dried a-SiO$_2$ slab with a free OH coverage of 1.4 nm⁻² and strained Si exposed at the surface, Cl atom (bonded to Al, and to Si of the surface) of intact adsorbed AlMe2Cl, coverage 0.69 per nm² by r2SCAN+rVV10 (remark: one small patch, and a learned potential made the glass; the surface is metastable, as it has a lower form; at best metastable, as a reacted form is lower) => bond length Cl-Al 2.34 Å, bond length Cl-Si (to the surface) 2.19 Å, height above the adsorbate-free surface's top heavy atom 0.5 Å
wurtzite Al$_{0.75}$Sc$_{0.25}$N doped with O (12.5% of anion sites), charge-compensated by cation vacancies (4.17% of cation sites), stress-free, one quasi-random Al34Sc12N42O6 cell by HSE06 (remark: not checked against measurements) => lattice constant a 3.230 Å, lattice constant c 4.973 Å
elementary step SiFCH3* + * → SiCH3* + F* on tetragonal WSi2(112) with Si termination by harmonic transition-state theory on optB88-vdW//rev-vdW-DF2 (remark: the same calculation in rev-vdW-DF2 missed its lab check on barriers; the surface itself rearranges; a lower minimum than the products' lies just after the saddle) => log10 of the backward rate constant in s⁻¹ (300 °C, per site at unit coverages) 4.0
gaseous Al(iPr)2, name: diisopropylaluminium by ωB97M-V//ωB97X-D3(BJ) => Al 3p share of the orbital emptied by vertical ionization 44 %, Al 3s share of the orbital emptied by vertical ionization 23 %, C 2p share of the orbital emptied by vertical ionization 19 %, H 1s share of the orbital emptied by vertical ionization 5 %, share of the orbital emptied by vertical ionization that lies outside the free atoms' occupied shells 6 %, root-mean-square radius of the orbital emptied by vertical ionization 2.0 Å
isolated neutral Sb–Cs atom pair, lowest electronic state found, relative to the separate atoms by scalar-relativistic LDA (remark: not checked against measurements) => interaction energy (1.4 Å apart) 70.41 eV, interaction energy (1.5 Å apart) 49.16 eV, interaction energy (1.6 Å apart) 34.10 eV, interaction energy (1.8 Å apart) 15.88 eV, interaction energy (2 Å apart) 6.885 eV, interaction energy (2.2 Å apart) 2.564 eV
rutile TiO$_2$ with 1 Ti replaced by Al and 1 interstitial hydrogen in a supercell of 8 formula units, lowest arrangement found, (110) film clamped to the lattice of RuO2, space group P1, the ideal rutile cell's axes a ≤ b by LDA (remark: not checked against measurements; undoped rutile TiO2 comes out much too soft; includes local shifts around the defects) => mean polar displacement of Ti along a 0.020 Å, mean polar displacement of Ti along b 0.025 Å, mean polar displacement of Ti along c 0.116 Å
β-Si$_3$N$_4$(10$\bar{1}$0) with 3.0 HCl/nm² adsorbed on the bare surface, reaction HCl(g) → HCl(surface, split or whole), 1.32 nm² cell by RPA@PBEsol//r2SCAN+rVV10 (remark: not checked against measurements; a rebuilt layer, which a real surface needn't reach) => mean reaction energy (from zero up to this coverage) -4.10 eV
N-covered bcc Mo(110) (8.0 N/nm², random deposition followed by annealing), mean of 2 samples, 112 Å² surface cell by PBEsol + Boltzmann transport (remark: the same calculation in r2SCAN missed its lab check) => diffuseness 1 - p of electron scattering (share of drift momentum lost, 0 if specular) 0.740, added resistivity times thickness per surface of a thick film (averaged over current directions) 7.59 μΩ cm nm, added resistivity times thickness per surface of a thick film (current along [001]) 8.72 μΩ cm nm, added resistivity times thickness per surface of a thick film (current along [1-10]) 6.43 μΩ cm nm
amorphous Ru$_{50}$Ta$_{50}$ with one Ta atom replaced by Ge, mean over sites by r2SCAN (remark: not checked against measurements; a learned potential made the glass; only 2 sites gave a value) => substitution energy (against bulk Ge and bulk Ta) 0.25 eV
a-InGaZnO (In:Ga:Zn = 5:1:6), Zn atom (bonded to 4 O; 3.57 Å from the defect) at an O vacancy holding two H (charge +2; as one H on metal and a hydroxyl; the missing O was bonded to 2 In and 1 Ga; nearest metals Ga at 1.7 Å, In at 2.1 Å, Zn at 3.2 Å, In at 3.3 Å and Zn at 3.4 Å) by HSE06 on r2SCAN geometries (remark: such values missed their lab check; a learned potential made the glass) => quadrupole coupling C_Q of ⁶⁷Zn -18.8 MHz
zinc-blende Ge$_{0.5}$Si$_{0.5}$, bismuth incorporated on the germanium sublattice (Bi$_{\mathrm{Ge}}$), ordered model, charge +1, no free-carrier scattering, 1e20 defects/cm³ by r2SCAN + T-matrix and Boltzmann transport (remark: this method missed its lab check on dopants that give free carriers; the real, disordered material conducts heat much less well) => lattice thermal conductivity at 300 K (with only the defect's mass change) 44.0 W/(m K), lattice thermal conductivity at 300 K (with only the defect's force-constant change) 101 W/(m K)
decomposition of adsorbed HCl to Cl and H adatoms on Si-terminated tetragonal-phase MoSi$_2$(112) already carrying 9.7 N adatoms per square nanometer, 1.24 nm² cell by optB88-vdW//rev-vdW-DF2 (remark: the same calculation in rev-vdW-DF2 missed its lab check on clean surfaces' barriers; the surface itself rearranges; the layer rearranges into a lower form than its reference; the layer has a lower arrangement that the search missed; the barrier may be too high, as the path starts above the reactants' lowest state; may include a further rebuilding of the surface) => reverse activation barrier from the separately adsorbed products 2.82 eV
surface reaction AlH$_2$(N(CH$_3$)$_3$)(ads) → AlH$_2$(ads) + N(CH$_3$)$_3$(ads) on RuAl(100) with Al termination by optB88-vdW//rev-vdW-DF2 (remark: this method puts whole depositions too far uphill) => reaction energy (each species adsorbed separately) -0.21 eV
a-InGaZnO (In:Ga:Zn = 1:1:4), O atom (bonded to 4 Zn; 3.03 Å from the defect) at interstitial H (charge -1; as H on metal; nearest metals Zn at 1.7 Å, Zn at 1.7 Å, In at 2.8 Å, Ga at 3.0 Å and Zn at 3.4 Å) by r2SCAN (remark: such values missed their lab check; a learned potential made the glass; usually not the lowest form at this charge) => quadrupole coupling C_Q of ¹⁷O 3.68 MHz, field-gradient asymmetry η 0.79
an isolated pair of neutral Xe and Ir atoms, lowest electronic state found, relative to the separate atoms by scalar-relativistic r2SCAN (remark: not checked against measurements) => interaction energy (0.9 Å apart) 528.1 eV, interaction energy (1 Å apart) 335.4 eV, interaction energy (1.1 Å apart) 214.6 eV
Ru(C6H6)(chd) adsorbed on Ru(10-15), chd: 1,3-cyclohexadiene by rev-vdW-DF2 (remark: some starts fell apart, so it may be short-lived) => Ru-H bond length within the adsorbate 1.93 Å
gaseous OsO3, name: osmium trioxide by ωB97M-V//ωB97X-D3(BJ) (remark: not checked against measurements; unsure, as CCSD(T) disagrees) => vertical electron affinity 2.28 eV, anion vertical detachment energy 2.89 eV
orthorhombic Pca2₁ ZrO$_2$, (111) film at +2% biaxial strain, single domain, axis 1 the long one and 3 along the polarization as counted from fluorite by r2SCAN (remark: not checked against measurements) => piezoelectric constant e33 -1.57 C/m², piezoelectric constant e31 -3.05 C/m², piezoelectric constant e32 -2.22 C/m², piezoelectric constant e15 -0.49 C/m², piezoelectric constant e24 0.75 C/m²
Ir(111) surface with a 1/4 ML (2×2) oxygen overlayer in fcc hollow sites, Zr atom (bonded to 3 N and 5 C, and to O of the surface) of intact adsorbed ZrCp(NMe2)3, coverage 0.98 per nm² by PBEsol ΔSCF on r2SCAN+rVV10 geometries (remark: its lab check passed, but had no case like this; its calibration, in a metal, may not carry over; less sure for a transition metal in a compound) => core-level Zr 3d5/2 binding energy (from the Fermi level, calibrated to one measured line) 180.14 eV
(0001)-oriented α-Al$_2$O$_3$ with its surface hydroxylated to 15.3 bridging OH per nm², O atom (in C3H8AlO2; bonded to H and Al) of the adsorbed product of the step O-AlMe(OiPr)* + H2O → O-Al(OH)(OiPr)* + CH4 (earlier: AlMe2(OiPr) monomer binds at O-H and loses Me as CH4), coverage 0.73 per nm² by HSE06 ΔSCF on r2SCAN+rVV10 geometries (remark: its lab check passed, but had no case like this; the product may have lower forms) => core-level O 1s binding energy (from the vacuum level of the adsorbate-free surface, calibrated to one measured line) 535.25 eV, core-level O 1s binding-energy shift (relative to the substrate's own line) 1.09 eV
MeSO3H adsorbed on bare TiN(100), coverage 0.86 per nm², intact by r2SCAN+rVV10 (remark: at best metastable, as a reacted form is lower in r2SCAN+rVV10) => shortest bond from adsorbate O to surface Ti 2.34 Å, largest change in S-O bond length on adsorption 0.018 Å, largest change in S-C bond length on adsorption -0.012 Å
clean (110) surface of NiAl, F atom (bonded to W, and to Al of the surface; F-W 2.07 Å, F-surface Al 1.86 Å; one of 2 alike) of intact adsorbed WF6, coverage 1.08 per nm² by PBEsol ΔSCF on r2SCAN+rVV10 geometries (remark: not checked against measurements; partly dissociated, with a bond stretched by over 18%; may be in another magnetic state; at best metastable, as a reacted form is lower) => core-level F 1s binding-energy shift (relative to F bonded to W in gaseous WF6, after adding the adsorbate-free surface's work function) -3.28 eV
amorphous indium gallium oxide with an atomic In:Ga ratio of 1:1, Ga atom (neighbours O at 1.81, 1.87, 1.99 and 2.08 Å; H at 1.59 Å; nearest metal Ga at 3.04 Å; 1.58 Å from the defect) at an O vacancy holding one H (charge -1; as H on metal; the missing O was bonded to 3 In and 1 Ga; nearest metals Ga at 1.7 Å, In at 1.8 Å, In at 2.5 Å, Ga at 3.6 Å and Ga at 3.7 Å) by HSE06 ΔSCF on r2SCAN geometries (remark: not checked against measurements; a learned potential made the glass; metals trap two of the electrons, and in HSE06 such forms are almost never as stable as charge +1; without the cell's charged background, about 0.2 eV higher per unit of positive charge) => core-level Ga 2p binding-energy shift (relative to its element's mean in the defect-free film) -0.17 eV
hexagonal TaN (space group No. 187), aluminum diffusion by exchange with a vacancy, on Ta's site, paired with a vacancy of Ta by RPBE on r2SCAN geometries (remark: not checked against measurements; a structure wasn't relaxed in its final electronic state) => solute-vacancy binding energy (positive if they attract) 0.53 eV
hexafluoroacetylacetone (enol) adsorbed on Co(0001), with a full layer of H in fcc hollows, coverage 1.19 per nm², intact by r2SCAN+rVV10 (remark: not checked against measurements) => adsorption energy (negative if bound) -0.67 eV
the gas-phase dissociative electron attachment e⁻ + BO2 → BO⁻ + O by PBE0-D3(BJ)//ωB97X-D3(BJ) (remark: not checked against measurements) => thermochemical threshold energy at 0 K 3.25 eV
a-InGaZnO$_4$ at a low density of 4.75 g/cm³, Ga atom (bonded to 4 O; 3.71 Å from the defect) at interstitial H (charge -1; as H on metal; nearest metals Zn at 1.6 Å, Zn at 1.7 Å, Ga at 3.7 Å, In at 3.8 Å and Zn at 3.9 Å) by r2SCAN (remark: not checked against measurements; a learned potential made the glass; usually not the lowest form at this charge; includes a lasting rearrangement of the glass; without the cell's charged background, about 0.2 eV higher per unit of positive charge; with the core hole its sign may differ) => initial-state Ga 1s binding-energy shift (relative to its element's mean in the defect-free film) -0.30 eV, initial-state Ga 1s binding-energy shift (relative to the same atom without the defect) 0.07 eV
clean platinum (111) surface, MoCl5 adsorbed on a full inhibitor layer of bis(dimethylamino)dimethylsilane (bound by SiMe2(NMe2)2 → SiC6H17N2* + ½ H2; 1.2 per nm²), 1.67 nm² cell, gas at 10 Pa by transition-state theory on r2SCAN+rVV10 (remark: not checked against measurements; with estimated vibrations) => log10 of the equilibrium fractional coverage by the intact molecule, ignoring reactions (400 °C) 0.0
atomic N adsorbed on bare NiSi(010), in the setting Pnma, whose b is the shortest axis, coverage 0.89 per nm² by vdW-DF2 (remark: the thin slab distorts; the surface is metastable, as it has a lower form) => shortest bond from adsorbate N to surface Si 1.74 Å
single GaS sheet on a polar monolayer Ga$_2$S$_3$ substrate of the α-In$_2$Se$_3$ structure type, 1×1 on 1×1 cells, the polar layer strained to fit, the polar layer's dipole away from GaS, which lies on its sixfold side by rev-vdW-DF2 (remark: not checked against measurements) => interlayer binding energy 16.68 meV/Å², interlayer spacing between the facing atomic planes 3.070 Å, electrostatic potential step (vacuum above minus below) -1.367 V
cubic Cu (space group No. 225), under a constant hydrostatic pressure of 8 GPa, in tension along [100], other stresses relaxed, stress and strain counted from the hydrostatic state by r2SCAN => strain enthalpy (at 1% tensile strain) 0.3 meV/atom, strain enthalpy (at 2.5% tensile strain) 2.1 meV/atom, strain enthalpy (at 5% tensile strain) 9.0 meV/atom, strain enthalpy (at 7.5% tensile strain) 21.0 meV/atom
gaseous AlCl3(NCMe), NCMe: acetonitrile by PBE0-D3(BJ) => dipole moment 9.94 D, HOMO energy -8.20 eV, calculated HOMO-LUMO gap 6.69 eV, zero-point energy 137.0 kJ/mol, standard entropy at 298 K 415 J/(mol K), harmonic wavenumber of the strongest infrared band 568 cm-1